DFT results

Crystal  Space group  Theory  Result
CaCd7O8  P-6m2  r²SCAN  density 6.42 g cm⁻³; energy relative to competing phases 58 meV atom⁻¹; cohesive energy 3.47 eV atom⁻¹
La2ZnO4  #64  r²SCAN+rVV10  density 6.97 g cm⁻³; energy relative to competing phases 43 meV atom⁻¹; cohesive energy 6.18 eV atom⁻¹
Sc2OsIr  #225  PBEsol  density 12.20 g cm⁻³; energy relative to competing phases 17 meV atom⁻¹; DOS at E_F 0.49 per eV per atom
HfTaC  Pnma  r²SCAN  density 13.77 g cm⁻³; energy relative to competing phases 74 meV atom⁻¹; cohesive energy 7.99 eV atom⁻¹; DOS at E_F 0.46 per eV per atom
MnFeGa  #194  r²SCAN  density 7.50 g cm⁻³; energy relative to competing phases 72 meV atom⁻¹; cohesive energy 3.68 eV atom⁻¹; DOS at E_F 0.22 per eV per atom
Sb2OSe2  #129  r²SCAN+D4  density 6.27 g cm⁻³; energy relative to competing phases 101 meV atom⁻¹
KIn5Se8  #12  r²SCAN+rVV10  density 5.46 g cm⁻³; energy relative to competing phases -7 meV atom⁻¹; cohesive energy 3.36 eV atom⁻¹
CrTiTaO6  #102  r²SCAN+U  density 6.48 g cm⁻³; energy relative to competing phases -1 meV atom⁻¹
Nb2B  #140  r²SCAN  density 7.92 g cm⁻³; energy relative to competing phases 91 meV atom⁻¹; cohesive energy 6.83 eV atom⁻¹; DOS at E_F 0.55 per eV per atom
Hf4ZrC4  P-1  r²SCAN  density 11.24 g cm⁻³; energy relative to competing phases 10 meV atom⁻¹; cohesive energy 7.84 eV atom⁻¹; DOS at E_F 0.26 per eV per atom
Y6Ni2Cu  #71  PBEsol  density 5.69 g cm⁻³; energy relative to competing phases 26 meV atom⁻¹; DOS at E_F 0.92 per eV per atom
ZrP2O6F2  #164  r²SCAN+D4  density 3.16 g cm⁻³